Zn on Ti's site in TiAl3 (I4/mmm) (rich limits set by the pure elements or spontaneous vacancies, ignoring other compounds) was studied in PBEsol on r2SCAN geometries (remark: not checked against measurements), where its solution energy (Ti-rich, Zn from bulk Zn) equals 2.33 eV and its solution energy (Al-rich, Zn from bulk Zn) equals 0.72 eV.
The reaction O-H* + SiH3(NiPr2) → O-SiH3* + HNiPr2 (first ligand exchange) on hydroxylated (101) surface of α-cristobalite SiO2, 4.9 OH nm⁻², all single silanols (1.63 nm² surface cell) was studied in RPBE//r2SCAN+rVV10 (remark: r2SCAN+rVV10 missed its lab check on barriers), where its activation barrier (from the adsorbed state) equals 0.46 eV, its transition-state energy (relative to the separated reactants) equals 0.74 eV, its reverse barrier (from the adsorbed products) equals 0.81 eV and its overall barrier (largest rise from any state to a later one, desorption included) equals 0.74 eV.
Within scalar-relativistic PBE0, an isolated system of one neutral helium atom and one neutral tantalum atom (lowest electronic state found, classical scattering, repulsive part of the potential, vs. center-of-mass energy) (remark: not checked against measurements) is found to have a momentum-transfer cross section (at 100 eV) of 1.73 Å², a momentum-transfer cross section (at 300 eV) of 0.897 Å², a momentum-transfer cross section (at 1000 eV) of 0.385 Å² and a momentum-transfer cross section (at 3000 eV) of 0.155 Å².
diffusion of the Si self-interstitial along the coincidence interface of Si-terminated NiSi2(111) with Si-terminated 3C-SiC(111) (matched at 9:13 surface cells, rotated by 13.9°, SiC strained by 2.9% and 2.9%) was studied in RPBE (remark: the same calculation in r2SCAN missed its lab check; an idealized interface; a path might leave an antisite behind; the defect's lowest form includes an antisite, and might come apart), where its migration barrier in the easiest direction minus the bulk's equals 0.73 eV and its migration barrier in the easiest direction minus the bulk's, plus the segregation energy equals -1.72 eV.
Within HSE06, the point defect O_Se in cristobalite-like germanium diselenide (I-42d, tetragonal) (remark: a charge may not be stable; the carriers may be the host's own; the host's gap may be too narrow) is found to have a transition level above valence band (0/-2) of 2.28 eV and a transition level below conduction band (0/-2) of 0.20 eV.
tellurium-doped HfO2 in the polar Pca2_1 phase, Te on 12.5% of cation sites (stress-free, Hf28Te4O64 SQS supercell, one configuration) was studied in r2SCAN+rVV10, where its mean Bader charge of Te equals 2.48 e, its mean Bader charge of Hf equals 2.73 e and its mean Bader charge of O equals -1.35 e.
4H-SiC (P63mc) with Bi on 6.25% of the Si sites (3.0×10²¹ cm⁻³) (periodic array of neutral dopants, site beside 4 C (quasi-cubic), at the undoped r2SCAN lattice, site symmetry 3m, no spin-orbit coupling) was studied in HSE06 on r2SCAN geometries (remark: this method missed its lab check; another form is close in energy, and other methods may prefer it), where its optical effective mass along c (undoped host with as many electrons in rigid bands) equals 1.37 m_e and its optical effective mass perpendicular to c (undoped host with as many electrons in rigid bands) equals 0.377 m_e.
Within PBEsol at r2SCAN's lattice, O_i-Hf_In in bixbyite indium oxide (charge +1, C1 symmetry, local vibrational mode: the highest of 2, mainly a stretch of O-O) (remark: its lab check passed, but had no case like this) is found to have a harmonic wavenumber of 907 cm-1.
Within BEEF-vdW on rescaled rev-vdW-DF2 geometries, B-substituted CoSi2(110) (one Co replaced in the terminating Co/Si plane) (remark: the same calculation in rev-vdW-DF2 missed its lab check on pure metals) is found to have a substitution energy (B taken from gaseous BH3 minus 3/2 H2, Co returned to ferromagnetic solid Co) of 0.52 eV and a segregation energy (from the like site 3.8 Å deep, negative if this site is favored) of -0.17 eV.
The 13 non-hydroxyl O atoms (those within 4 Å of the defect) at interstitial H (charge +1; as a hydroxyl; nearest metals In at 2.5 Å, Zn at 2.5 Å, Zn at 2.5 Å, Ga at 2.7 Å and Ga at 3.0 Å) in amorphous multicomponent oxide with In, Ga and Zn cations in a mole ratio of 3:1:2 was studied in r2SCAN (remark: not checked against measurements; a learned potential made the glass; without the cell's charged background, about 0.2 eV higher per unit of positive charge), where its mean initial-state O 1s binding-energy shift (relative to the same atoms without the defect) equals 0.05 eV.
The reaction N-H* + AlMe2(OiPr) → N-AlMe2* + iPrOH (first ligand exchange) on β-Si3N4(0001) terminated with 6.0 NH2 and 6.0 NH groups per nm² (1.50 nm² supercell) was studied in rev-vdW-DF2//r2SCAN+rVV10 (remark: r2SCAN+rVV10 missed its lab check on barriers), where its activation barrier (from the adsorbed state) equals 1.02 eV, its transition-state energy (relative to the separated reactants) equals -0.62 eV, its reverse barrier (from the adsorbed products) equals 0.27 eV and its overall barrier (largest rise from any state to a later one, desorption included) equals 1.88 eV.
Within PBEsol with a finer k-mesh on r2SCAN+rVV10 geometries, a zero-bias MIM junction of FE Hf0.5Zr0.5O2(111) (Pca2_1) with Ru(0001) on both sides (6 cation planes thick, ordered alloy, hcp Ru strained to fit the film, abrupt single-domain model, polarization counted from cubic fluorite, polarized from bottom to top, with one added H atom in the bottom electrode, one per 45 Å², neutral cell) (remark: not checked against measurements) is found to have a formation energy of the added H (relative to H2 at 0 K, uncorrected) of 0.05 eV.
heavily H-doped ZnO (P6₃mc) at a doping level of 8.8×10²⁰ cm⁻³ (2.08% of O replaced) (ordered doping, neutral 3m-symmetry centers, lattice parameters constrained to undoped r2SCAN values, excluding spin-orbit coupling) was studied in TASK on r2SCAN geometries (remark: the same calculation in HSE06 missed its lab check; another form is close in energy, and other methods may prefer it), where its rise of the absorption edge (undoped host with as many electrons in rigid bands) equals 1.097 eV, its optical effective mass (undoped host with as many electrons in rigid bands) equals 0.432 m_e and its unscreened plasma energy (undoped host with as many electrons in rigid bands) equals 1.68 eV.
Within rev-vdW-DF2//r2SCAN+rVV10, diamond (100) surface, initially bare with (2×1) symmetric dimers, with 23.7 × 10¹⁴ F atoms/cm² adsorbed (1.01 nm² surface cell) (remark: a rebuilt layer, which a real surface needn't reach; r2SCAN+rVV10 missed its lab check on level shifts; r2SCAN+rVV10's magnetism here may be an artefact) is found to have a shift of the vacuum level from the unmodified surface (against the potential deep in the slab) of 1.59 eV.
Within RPBE-D3//r2SCAN+rVV10, fluorinated α-Al2O3(0001) (15.3 bridging F/nm²) with adsorbed C2H4 (molecularly adsorbed at 0.73 per nm²) (remark: not checked against measurements) is found to have an adsorption energy (negative if bound) of -0.18 eV.
the reaction cyclo[C(CH2CH3)(SiH3)CHCHCHCH]* → cyclo[C(CH2CH3)(SiH2)CHCHCHCH]* + H* on Ni/Si-terminated NiSi(010) (axes b < a < c) was studied in rev-vdW-DF2, where its Si-H distance in the transition state (breaking bond) equals 2.17 Å, its magnitude of the transition state's imaginary frequency (rigid slab) equals 443 cm-1, its net Bader charge on the adsorbate in the transition state equals -1.22 e and its zero-point correction to the forward barrier equals -0.05 eV.
Within LAK on r2SCAN geometries, an O atom (bonded to 3 In; 3.80 Å from the defect) at an O vacancy holding one H (charge -1; as H on metal; the missing O was bonded to 2 In and 1 Zn; nearest metals In at 1.6 Å, In at 1.8 Å, Zn at 2.3 Å, In at 3.2 Å and In at 3.3 Å) in amorphous ternary oxide containing indium and zinc in a mole ratio of 1 to 1 (remark: such values missed their lab check; a learned potential made the glass; the structure isn't a minimum in HSE06; it may ionize in a larger cell; metals trap two of the electrons, and in HSE06 such forms are almost never as stable as charge +1) is found to have a quadrupole coupling C_Q of ¹⁷O of 5.04 MHz.
Within r2SCAN+rVV10//rev-vdW-DF2, the reaction PtCl2(CO)2* + Si* → PtCl(CO)2* + SiCl* on Si-terminated PtSi(011) (axes b < a < c) (remark: the same calculation in rev-vdW-DF2 missed its lab check; a pose with a barely broken bond is lower; the saddle has no imaginary mode on a rigid slab) is found to have an activation barrier from the separately adsorbed reactants of 0.04 eV.
Within transition-state theory on rev-vdW-DF2//r2SCAN+rVV10, the reaction N2H4(g) → N2H3* + H* (dissociative adsorption; N2H3 goes to the Ga atom and H to the N atom) at two bonded surface atoms (bare Ga and bare N) on clean GaN(10-10) surface (1.32 nm² surface cell) (remark: r2SCAN+rVV10 missed its lab check on barriers) is found to have a log10 of the rate constant of crossing the barrier in s⁻¹ (from the adsorbed state, 700 °C) of 10.2, a log10 of the rate constant of crossing the barrier in s⁻¹ (from the adsorbed state, 900 °C) of 10.7 and a log10 of the rate constant of crossing the barrier in s⁻¹ (from the adsorbed state, 1100 °C) of 11.1.
The point defect Rh_i in 4H-silicon carbide (spin state with total moment 2 μB for defect charge +1 and 1 μB for defect charge 0, metastable form of the defect at charge 0) was studied in HSE06 (remark: the spin is unsure; such values missed their lab check), where its relaxation energy (charge +1, from the geometry of charge 0) equals 0.83 eV and its relaxation energy (charge 0, from the geometry of charge +1) equals 1.24 eV.
t-HfO2:Sr (P42/nmc) with 9.38% Sr on the cation sublattice and 4.69% charge-compensating V_O on the O sublattice (stress-free, Hf29Sr3O61 SQS supercell, one configuration) was studied in PBEsol (remark: not checked against measurements; the tetragonal cell is distorted, and is tetragonal only on average), where its mean optical permittivity equals 4.96.
A Ga atom (neighbours O at 1.83, 1.84 and 1.91 Å; H at 1.57 Å; nearest metal Ga at 2.98 Å; 1.57 Å from the defect) at an O vacancy holding one H (charge -1; as H on metal; the missing O was bonded to 2 In and 1 Ga; nearest metals In at 1.7 Å, In at 1.8 Å, In at 2.1 Å, In at 3.0 Å and In at 3.6 Å) in amorphous multicomponent oxide with In, Ga and Zn cations in a mole ratio of 4:1:1 was studied in r2SCAN ΔSCF (remark: not checked against measurements; a learned potential made the glass; it may ionize in a larger cell; metals trap two of the electrons, and in HSE06 such forms are almost never as stable as charge +1; without the cell's charged background, about 0.2 eV higher per unit of positive charge), where its core-level Ga 2p binding-energy shift (relative to its element's mean in the defect-free film) equals -0.25 eV.
A W atom (bonded to 6 F, and to Ru of the surface) of intact adsorbed WF6 on pristine Ru(0001) (at a coverage of 0.99/nm²) was studied in PBEsol ΔSCF on r2SCAN+rVV10 geometries (remark: not checked against measurements; less sure for a transition metal in a compound), where its core-level W 4f7/2 binding-energy shift (relative to W bonded to 6 F in gaseous WF6, after adding the adsorbate-free surface's work function) equals -6.14 eV.
Within r2SCAN, interstitial C in rutile GeO2 (P42/mnm) (in the lowest form on its migration path) (remark: not checked against measurements) is found to have a relaxation volume (charge +2, Fermi level at the valence band top) of 11.1 Å³ and a relaxation volume (charge +2, Fermi level at the conduction band bottom) of 27.6 Å³.
Within LAK on r2SCAN geometries, an O atom (bonded to 2 In and 1 Ga; to 3 In and 1 Ga without the defect; 3.55 Å from the defect) at interstitial H (charge +1; as a hydroxyl; nearest metals Ga at 2.3 Å, Zn at 2.5 Å, In at 2.5 Å, Ga at 2.6 Å and Zn at 2.9 Å) in amorphous multicomponent oxide with In, Ga and Zn cations in a mole ratio of 2:1:2 (remark: such values missed their lab check; a learned potential made the glass) is found to have a quadrupole coupling C_Q of ¹⁷O of -4.27 MHz.
Within DD-PBE0 + transition-state theory with r2SCAN prefactors, H interstitial in amorphous In-Zn-O (In:Zn = 5:1) (174-atom supercell, sample 4) (remark: a learned potential made the glass; the activation energy is too high, to judge by measurements) is found to have a log10 of the defect's diffusivity in cm²/s (charge +1, at 100 °C) of -19.3, a log10 of the defect's diffusivity in cm²/s (charge +1, at 200 °C) of -15.6, a log10 of the defect's diffusivity in cm²/s (charge +1, at 300 °C) of -13.2 and a log10 of the defect's diffusivity in cm²/s (charge +1, at 400 °C) of -11.5.
An O atom (bonded to 3 Ga at 1.87 to 1.97 Å) (the highest in coupling of 3 such) in amorphous Ga2O3 (defect-free, quenched sample 2) was studied in HSE06 on r2SCAN geometries (remark: such values missed their lab check; a learned potential made the glass), where its quadrupole coupling C_Q of ¹⁷O equals 6.14 MHz.
wurtzite-type GaN containing 4.17 at.% substitutional phosphorus on an anion basis (no applied stress or strain, modeled with a Ga48P2N46 cell) was studied in HSE06 (remark: the same calculation in r2SCAN+rVV10 missed its lab check), where its optical permittivity perpendicular to c equals 5.30 and its optical permittivity along c equals 5.50.
Within transition-state theory on r2SCAN+rVV10, H2 adsorbed on Mo(110)-(2×1)-O (0.5 ML, threefold hollow sites) (at a gas pressure of 10 Pa, in a 1.12 nm² simulation cell) (remark: not checked against measurements) is found to have a log10 of the equilibrium fractional coverage by the intact molecule, ignoring reactions (250 °C) of -9.5.
Within r2SCAN-D4//ωB97X-D3(BJ), gaseous WF5(OEt) (name: ethoxopentafluorotungsten) (remark: not checked against measurements) is found to have a vertical ionization energy of 11.67 eV, a vertical electron affinity of 1.42 eV, an adiabatic electron affinity of 2.00 eV and an anion vertical detachment energy of 2.51 eV.
An ordered monolayer of the thiol C11H24OS (R-SH → RS* + H*, R = 11-hydroxyundecyl, H* on a surface anion) on clean anatase TiO2(101) surface (3.45 molecules/nm², 2 per cell) was studied in optB88-vdW on rev-vdW-DF2 geometries (remark: not checked against measurements; protons moved, so the layer isn't quite the equation's product), where its reaction energy per molecule (from the uncoated surface and the gas, negative if favourable) equals -2.11 eV.
Within PBEsol ΔSCF on r2SCAN+rVV10 geometries, a C atom (bonded to O and W, and to 2 Si and Ti of the surface; one of 2 alike) of intact adsorbed W(CO)6 on clean C54-TiSi2(001) slab (at a coverage of 0.64/nm²) (remark: its lab check passed, but had no case like this; the thin slab distorts; the surface is metastable, as it has a lower form; at best metastable, as a reacted form is lower) is found to have a core-level C 1s binding energy (from the Fermi level, calibrated to one measured line) of 284.35 eV.